Computed values

Compound & System & Functional & Remark & Result \\
\hline
a-InGaZnO4 functionalized with OH at 6.9 groups/nm² & surface In atom (bonded to 4 O, and to F of the adsorbate; 1.4 Å below the adsorbate-free surface's top heavy atom) beside intact adsorbed SiF4, θ = 0.86 nm⁻² & PBEsol ΔSCF on r²SCAN+rVV10 geometries & its lab check passed, but had no case like this; one small patch, and a learned potential made the glass; the surface is metastable, as it has a lower form; a bond of the surface opens & XPS chemical shift of In 3d5/2 from the substrate component 1.05 eV \\
clean (111) facet of bixbyite-structured In2O3 & surface In atom (bonded to 5 O; 0.9 Å below the surface's top heavy atom; one of 12 alike) & HSE06 ΔSCF on r²SCAN+rVV10 geometries & - & XPS chemical shift of In 3d5/2 from the substrate component 0.21 eV \\
Si(100)-p(2×2) (clean, buckled dimers) & In atom (bonded to 2 Si of the surface) of reacted InCl3 (split into In (on Si) and 3 × Cl (on Si)), θ = 0.85 nm⁻² & HSE06 ΔSCF on r²SCAN+rVV10 geometries & not checked against measurements; other products may be lower; less sure, as electrons probably drifted into a level that the hole pulls down & shift in In 3d5/2 core ionisation energy relative to indium attached to 3 Cl in InCl3 gas -3.40 eV \\
gaseous indium tribromide (InBr3) & In atom (bonded to 3 Br), isolated molecule & r²SCAN ΔSCF on r²SCAN+rVV10 geometries & its lab check passed, but lacked some of these elements & XPS chemical shift of In 3d5/2 referenced to In bound to 3 C in gaseous In(CH3)3 2.44 eV; initial-state part of the In 3d5/2 shift (relative to In bonded to 3 C in gaseous InMe3) 2.63 eV; final-state (screening) part of the In 3d5/2 shift (relative to In bonded to 3 C in gaseous InMe3) -0.19 eV \\
Ru(0001), with a quarter layer of O in hcp hollows (2×2) & In atom (bonded to 3 Cl, and to 3 Ru of the surface) of intact adsorbed InCl3, coverage 0.99 per nm² & PBEsol ΔSCF on r²SCAN+rVV10 geometries & not checked against measurements; partly dissociated, with a bond stretched by over 18%; at best metastable, as a reacted form is lower & ΔE_B(In 3d5/2) relative to In bound to 3 Cl in InCl3(g), with the adsorbate-free work function φ added to the Fermi-referenced E_B -3.71 eV \\
pristine InP(110) & surface In atom (bonded to 3 P, and to F of the adsorbate; 0.3 Å below the adsorbate-free surface's top heavy atom) beside reacted F2 (split into F (on P) and F (on In)), θ = 0.68 nm⁻² & PBEsol ΔSCF on r²SCAN+rVV10 geometries & its lab check passed, but had no case like this; other products may be lower & XPS chemical shift of In 3d5/2 from the substrate component -0.19 eV \\
bare NiAl(110) & In atom (in C2H6In; bonded to 2 C, and to 2 Ni and 2 Al of the surface) of reacted InMe3 (split into C2H6In (on Al and Ni) and CH3 (on Al and Ni)), coverage 1.08 per nm² & RPBE ΔSCF on r²SCAN+rVV10 geometries & not checked against measurements; other products may be lower & core-level In 3d5/2 binding-energy shift (relative to In bonded to 3 C in gaseous InMe3, after adding the adsorbate-free surface's work function) -2.10 eV \\
a-Al2O3 with F coverage of 7.2 nm⁻² & In atom (bonded to 3 C, and to F of the surface) of intact adsorbed InMe3, θ = 0.90 nm⁻² & r²SCAN ΔSCF on r²SCAN+rVV10 geometries & not checked against measurements; one small patch, and a learned potential made the glass; the surface is metastable, as it has a lower form; at best metastable, as a reacted form is lower; a bond of the surface opens & XPS chemical shift of In 3d5/2 referenced to In bound to 3 C in gaseous In(CH3)3 1.60 eV; initial-state part of the In 3d5/2 shift (relative to In bonded to 3 C in gaseous InMe3) 2.30 eV; final-state (screening) part of the In 3d5/2 shift (relative to In bonded to 3 C in gaseous InMe3) -0.70 eV \\